Computed values

crystal	symmetry	system	method	result	experiment
Sn₆As₄OS	P1	-	r²SCAN	ρ 6.14 g/cc; cohesive energy (E_coh) 3.30 eV/atom; D(EF) 0.342 per eV per atom	-
In2O3	C2/m	-	r²SCAN	ρ 6.99 g/cc; cohesive energy (E_coh) 4.43 eV/atom	In2O3 (Ia-3): density 7.2 g/cm³; In2O3 (cubic, Ia-3): cohesive energy 2152 kJ/mol, or 4.461 eV per atom (atomization energy at 0 K)
CsCuSiS₃	P2₁	-	r2SCAN+rVV10	ρ 3.41 g/cc; cohesive energy (E_coh) 4.07 eV/atom	-
Ni₆Mo₂As₂O₁₇	R32	-	r2SCAN+U+rVV10	ρ 5.35 g/cc	-
beryllium telluride	P4₂/mnm	-	r2SCAN+rVV10	ρ 4.83 g/cc; energy relative to the most stable decomposition products 77 meV per atom; cohesive energy (E_coh) 3.58 eV/atom	BeTe (F-43m): cohesive energy 661 kJ/mol (heats of formation); BeTe (zincblende, F-43m): density 5.09 g/cm³ (calculated density)
lithium hexafluoroaurate	R-3	-	r2SCAN+rVV10	ρ 5.69 g/cc; energy relative to the most stable decomposition products -128 meV per atom; cohesive energy (E_coh) 3.01 eV/atom	-
delafossite AgScO₂	R-3m	-	r²SCAN	ρ 5.57 g/cc; energy relative to the most stable decomposition products -32 meV per atom; cohesive energy (E_coh) 5.64 eV/atom	-
Bi₁₉Sb₅Se₃₆	Pm	without spin polarization	r2SCAN+rVV10	ρ 7.02 g/cc; cohesive energy (E_coh) 3.04 eV/atom	-